| Crystal | Space group | Method | Result |
|---|---|---|---|
| FeCo7 | P-6m2 | r²SCAN with spin-orbit coupling, self-consistent | K (self-consistent r2SCAN+SOC) -2.72 MJ/m³; magnetocrystalline anisotropy energy per magnetic site in r2SCAN with self-consistent spin-orbit coupling -0.184 meV |
| cubic FeNi7 | #225 | the calculation of magnetocrystalline anisotropy (cubic symmetry alone, to second order) | K (self-consistent r2SCAN+SOC) 0.00 MJ/m³; magnetocrystalline anisotropy energy per magnetic site in r2SCAN with self-consistent spin-orbit coupling 0.000 meV; magnetocrystalline anisotropy field from self-consistent r2SCAN calculations 0.0 T; upper bound on (BH)_max from self-consistent r2SCAN 0 kJ/m³; self-consistent r2SCAN magnetic hardness parameter 0.00 |
| monoclinic Cr2PoTe2 | #15 | r²SCAN with spin-orbit coupling, self-consistent | K (self-consistent r2SCAN+SOC) 2.52 MJ/m³; magnetocrystalline anisotropy energy per magnetic site in r2SCAN with self-consistent spin-orbit coupling 1.044 meV |
| orthorhombic Y4Co19Ir | #38 | r²SCAN with spin-orbit coupling, self-consistent | K (self-consistent r2SCAN+SOC) 3.97 MJ/m³; magnetocrystalline anisotropy energy per magnetic site in r2SCAN with self-consistent spin-orbit coupling 0.441 meV |
| orthorhombic Ta4Mn5CoAl2 | #38 | r²SCAN with spin-orbit coupling, self-consistent | K (self-consistent r2SCAN+SOC) 1.77 MJ/m³; magnetocrystalline anisotropy energy per magnetic site in r2SCAN with self-consistent spin-orbit coupling 0.313 meV |
| rock-salt MnN | Fm-3m | r²SCAN with spin-orbit coupling, self-consistent | K (self-consistent r2SCAN+SOC) -1.00 MJ/m³; magnetocrystalline anisotropy energy per magnetic site in r2SCAN with self-consistent spin-orbit coupling -0.114 meV |
| tetragonal FeCoPt2 | #123 | r²SCAN with spin-orbit coupling, self-consistent | K (self-consistent r2SCAN+SOC) 7.71 MJ/m³; magnetocrystalline anisotropy energy per magnetic site in r2SCAN with self-consistent spin-orbit coupling 1.312 meV |
| hexagonal Fe6SiP2 | #174 | r²SCAN with spin-orbit coupling, self-consistent | K (self-consistent r2SCAN+SOC) 1.16 MJ/m³; magnetocrystalline anisotropy energy per magnetic site in r2SCAN with self-consistent spin-orbit coupling 0.121 meV |
| CrTe | P4/nmm | r²SCAN with spin-orbit coupling, self-consistent | K (self-consistent r2SCAN+SOC) 5.74 MJ/m³; magnetocrystalline anisotropy energy per magnetic site in r2SCAN with self-consistent spin-orbit coupling 1.861 meV |
| Mn4BiAs2 | P63/mmc | r²SCAN with spin-orbit coupling, self-consistent | K (self-consistent r2SCAN+SOC) -8.32 MJ/m³; magnetocrystalline anisotropy energy per magnetic site in r2SCAN with self-consistent spin-orbit coupling -1.823 meV |
| trigonal Fe6C | #164 | r²SCAN with spin-orbit coupling, self-consistent | K (self-consistent r2SCAN+SOC) 1.97 MJ/m³; magnetocrystalline anisotropy energy per magnetic site in r2SCAN with self-consistent spin-orbit coupling 0.159 meV |
| tetragonal La3Mn2PN4 | #123 | r²SCAN with spin-orbit coupling, self-consistent | K (self-consistent r2SCAN+SOC) 0.68 MJ/m³; magnetocrystalline anisotropy energy per magnetic site in r2SCAN with self-consistent spin-orbit coupling 0.333 meV |